First-principles data

compound	space group	case	functional	remark	result
trigonal LaAuZnBi2	P3m1	-	DFT-PBEsol	-	V/N 29 A^3/atom
monoclinic Y6As5S	C2/m	+2% biaxial strain in the (001) plane	SCAN+rVV10	-	D(E) averaged from about 0.4 eV below to about 0.4 eV above E_F 0.168 states/eV per atom
rhombohedral GaIn4AsSb4	R3m	-	DFT-HSE06	-	D(E) averaged from about 0.2 eV below to about 0.2 eV above E_F 0.036 states/eV per atom
monoclinic VMoCr2C2	Pm	-	HSE03	-	V/N 10 A^3/atom
trigonal CuAu2In2	P-3m1	-	BLYP	doubtful: it includes the strain energy of another functional's geometry	heat of formation -0.1 eV/atom
orthorhombic Sc2Te3 (scandium(III) telluride)	Fddd	+0.5% biaxial strain in the (100) plane	MACE-MPA-0 (machine-learned potential)	-	E_strained − E_unstrained 0.325 meV atom⁻¹; half-trace of the in-plane stress tensor (compression negative) 0.335 GPa
C18H12AuS12	P-1	-	rVV10	-	heat of formation 0.0 eV/atom
tetragonal K2UO4 (potassium uranate)	I4/mmm	+2% biaxial strain in the (100) plane	DFT-PBEsol	-	computed band-gap energy 2.0 eV